First-principles data

At the rev-vdW-DF2 level, ZrSn2S6 (No. 12) shows a directionally averaged hole effective mass (harmonic mean) of 0.480 m0.
According to DFT (PBEsol), In2HfGeO7 (No. 8) (remark: doubtful) has a directionally averaged hole effective mass (harmonic mean) of 2.165 m0.
At the DFT (PBE) level, ScCu2InO4 (No. 10) (remark: doubtful) shows a directionally averaged hole effective mass (harmonic mean) of 3.567 m0.
At the DFT (PBEsol) level, Li2SnO2 (No. 164) shows a directionally averaged hole effective mass (harmonic mean) of 0.915 m0.
At the DFT (PBE) level, Na2PtH4 (No. 139) (biaxially strained by -3% in the (100) plane) (remark: doubtful) shows a directionally averaged hole effective mass (harmonic mean) of 1.996 m0.
At the DFT (LDA) level, MoSSe (No. 187) (biaxially strained by -0.75% in the (0001) plane) shows a directionally averaged hole effective mass (harmonic mean) of 0.869 m0, an energy relative to the unstrained structure of 1.816 meV/atom and an average in-plane stress (tensile positive) of -2.047 GPa.
According to r²SCAN+D4, Cd6TeS3Se2 (Cm) (remark: doubtful) has a directionally averaged hole effective mass (harmonic mean) of 0.381 m0.
At the DFT (PBEsol) level, Ti3GeO8 (Pm) (+1% uniaxial strain along [010]) shows a directionally averaged hole effective mass (harmonic mean) of 2.393 m0, an energy relative to the unstrained structure of 0.425 meV/atom and a tension-positive uniaxial stress of 1.124 GPa.
According to DFT (r2SCAN), Li4GeCO6 (C2) (at 16 GPa) has a directionally averaged hole effective mass (harmonic mean) of 1.560 m0.
At the LAK level, YbNb2O6 (No. 123) (remark: doubtful) shows a directionally averaged hole effective mass (harmonic mean) of 1.674 m0.
According to DFT (r2SCAN), Zn5SSe2Te2 (No. 44) has a directionally averaged hole effective mass (harmonic mean) of 0.277 m0.
According to DFT (PBE), GeSiO4 (No. 4) (biaxially strained by -2.4% in the (100) plane) has a directionally averaged hole effective mass (harmonic mean) of 2.736 m0, an energy relative to the unstrained structure of 3.349 meV/atom and an average in-plane stress (tensile positive) of -1.271 GPa.
At the DFT (PBE) level, Na2PtO2 (No. 71) (biaxially strained by -1.2% in the (001) plane) shows a directionally averaged hole effective mass (harmonic mean) of 2.315 m0, an energy relative to the unstrained structure of 2.300 meV/atom and an average in-plane stress (tensile positive) of -2.005 GPa.
According to DFT (LDA), SnSi3O8 (C2/m) (+3% shear strain between [100] and [010]) has a directionally averaged hole effective mass (harmonic mean) of 1.427 m0.
At the revPBE level, Y2OSe2 (No. 62) shows a directionally averaged hole effective mass (harmonic mean) of 0.679 m0.
At the DFT (PBE) level, ScTaO4 (No. 65) shows a directionally averaged hole effective mass (harmonic mean) of 2.234 m0.
At the DFT (PBEsol) level, delafossite AgTaN2 (biaxially strained by -0.5% in the (11-20) plane) shows a directionally averaged hole effective mass (harmonic mean) of 0.323 m0.
According to DFT (PBE), Ge5SiN8 (No. 216) ([001] axis strained uniaxially by +1%) (remark: doubtful) has a directionally averaged hole effective mass (harmonic mean) of 0.704 m0.
According to vdW-DF, TiO2 (No. 141) (fixed HfO2 cell) (remark: doubtful) has a directionally averaged hole effective mass (harmonic mean) of 1.183 m0. In experiments on unstrained TiO2 (anatase, I41/amd), the hole mass is 0.8 m_e.
According to DFT (PBEsol), In4GeO8 (C2/m) (remark: doubtful) has a directionally averaged hole effective mass (harmonic mean) of 4.726 m0.
At the WC level, SrPbTi2O6 (No. 123) (-3% [001] uniaxial strain, lateral dimensions fixed) (remark: doubtful) shows a directionally averaged hole effective mass (harmonic mean) of 1.592 m0.
According to DFT (PBE), TiSi3O8 (Fmm2) has a directionally averaged hole effective mass (harmonic mean) of 1.576 m0.
At the DFT (PBEsol) level, CsY2CAs (P4mm) (remark: doubtful) shows a directionally averaged hole effective mass (harmonic mean) of 0.632 m0.
According to DFT (PBE), K4NaCl5 (No. 12) (biaxially strained by +2% in the (001) plane) has a directionally averaged hole effective mass (harmonic mean) of 1.863 m0, an energy relative to the unstrained structure of 1.441 meV/atom and an average in-plane stress (tensile positive) of 0.643 GPa.
At the DFT (PBE) level, Os4GeSi3 (R3) (+1.5% biaxial strain in the (11-20) plane) (remark: doubtful) shows a directionally averaged hole effective mass (harmonic mean) of 0.883 m0.
At the DFT (r2SCAN) level, rhombohedral perovskite BiAlO3 shows a directionally averaged hole effective mass (harmonic mean) of 1.633 m0.
At the vdW-DF-cx level, Cs3Cl2Br (Immm) (-3.6% uniaxial strain along [100]) (remark: doubtful) shows a directionally averaged hole effective mass (harmonic mean) of 1.649 m0.
According to DFT (LDA), Mg3ZnS4 (No. 12) (biaxially strained by +1.2% in the (010) plane) has a directionally averaged hole effective mass (harmonic mean) of 0.681 m0.
At the DFT (PBE) level, LaGaO3 (No. 74) ([001] axis strained uniaxially by +0.75%) (remark: doubtful) shows a directionally averaged hole effective mass (harmonic mean) of 1.545 m0.
At the MS2 level, Hf3Si3N8 (No. 159) (fixed Ge3Si3N8 cell) shows a directionally averaged hole effective mass (harmonic mean) of 1.875 m0.
According to r²SCAN+D3(BJ), In3TeSeS (No. 8) has a directionally averaged hole effective mass (harmonic mean) of 0.294 m0.
At the DFT (LDA) level, In3BN4 (No. 156) (remark: doubtful: the gap is so narrow that the bands may be inverted) shows a directionally averaged hole effective mass (harmonic mean) of 0.145 m0.